r²SCAN+rVV10 gives BiLiSe4Sn2 (space group P2/m, monoclinic) an ε_1 at 633 nm of 3.0 and an imaginary permittivity ε″ at 633 nm of 30. r2SCAN meta-GGA predicts that RhRu3 (space group P63/mmc, hexagonal) has an ε_1 at 633 nm of -0.01 and an imaginary permittivity ε″ at 633 nm of 55. r2SCAN meta-GGA predicts that Sc2Si (space group P-62m) has an ε_1 at 633 nm of 7.6 and an imaginary permittivity ε″ at 633 nm of 19. r2SCAN meta-GGA gives La3Ir7Zn2 (space group R-3m) an ε_1 at 633 nm of -9.5 and an imaginary permittivity ε″ at 633 nm of 28. r2SCAN meta-GGA predicts that La5N5Y (space group C2/m, monoclinic) has an ε_1 at 633 nm of 5.0 and an imaginary permittivity ε″ at 633 nm of 2.6. r2SCAN meta-GGA predicts that Cu2Au4Zn5 (space group P2/m) has an ε_1 at 633 nm of -8.9 and an imaginary permittivity ε″ at 633 nm of 17. r2SCAN meta-GGA gives Pt3Sn4 (space group C2/m) an ε_1 at 633 nm of -0.43 and an imaginary permittivity ε″ at 633 nm of 25. r2SCAN meta-GGA gives Cu3Ag2Ga8 (space group P2/m) an ε_1 at 633 nm of -23 and an imaginary permittivity ε″ at 633 nm of 30.